Calculated properties

Task: estimate the AM05 result for VZr₂NbO₈ (No. 82) (remark: doubtful: it includes the strain energy of another functional's geometry).
Answer: formation energy -3.06 eV per atom

Task: estimate the r²SCAN+D3(BJ) result for ReWMo₂P₄I₄ (No. 6).
Answer: formation energy -0.02 eV per atom

Q: What does DFT-PBE give for Sr2HfRuO6 (I4/m)?
A: The formation energy is -2.61 eV per atom.

Q: What does DFT (LDA) give for In₃Al₃SbP₂As₃ (No. 157) (remark: doubtful: it includes the strain energy of another functional's geometry)?
A: The formation energy is -0.27 eV per atom.